Calculated properties

## rhombohedral KBa₂O₆I (No. 148), +1.6% [11-20] uniaxial strain
SevenNet-l3i5 (machine-learned potential) results
V/N: 17.1 A^3/atom

## tetragonal LaPtPdIn₂ (No. 129)
PET-OMat-S (machine-learned potential) results
V/N: 23.1 A^3/atom